First-principles data

| Compound | Case | Functional | Remark | G(reactant complex) − G(separated reactants) at 25 °C [kJ mol⁻¹] | Gibbs activation energy ΔG‡ of TS1 measured from the separate reactants (2 H transfers with formation of the Si-F bond, 25 °C) [kJ mol⁻¹] | ΔG(INT) vs. separated reactants (adduct, 25 °C) [kJ mol⁻¹] | ΔG(separated reactants → TS2) for Si–O bond cleavage with 2 transfers of H at 25 °C [kJ mol⁻¹] | Gibbs free energy of the product complex relative to the separated reactants at 25 °C [kJ mol⁻¹] |
|---|---|---|---|---|---|---|---|---|
| wet-chemical scission of the organosilicate low-k model compound Si(CH3)2(OH)–OSiH3 at its Si–O bond by HF combined with H3PO4 in aqueous medium | 3 further explicit waters, etchant at 1 mol/L, its parts already together, associative path | ωB97M-V/C-PCM//B3LYP-D4 | this method missed its lab check | 17.8 | 83.0 | 52.8 | 70.4 | 11.3 |